Simulation summary

## La4NiSb5 (space group P1)
r²SCAN+rVV10 results
crystallographic density Dx: 6.13 g/cm3
decomposition energy (negative if stable): 300 meV atom⁻¹
cohesive energy of the solid: 4.55 eV per atom
density of states at the Fermi level: 0.16 per eV per atom